DFT results

| Compound | System | Method | Remark | ω_harm (lowest mode of the band) [cm⁻¹] | Harmonic vibrational frequency of the band's highest mode [cm⁻¹] |
|---|---|---|---|---|---|
| alpha-cristobalite SiO2 (101) surface carrying 4.9 × 10¹⁴ single silanols/cm² | band of the C-C stretch of CH3 bonded to C (mixed with the skeletal bend at C bonded to three C and Hf; 2 modes per cell) at the reacting site after the step O-H* + Hf(MeCp)2Me(OMe) → O-Hf(MeCp)2Me* + MeOH, computational cell 1.6 nm² in area | r²SCAN+rVV10 | such values missed their lab check in r2SCAN+rVV10; the product may have lower forms | 639 | 643 |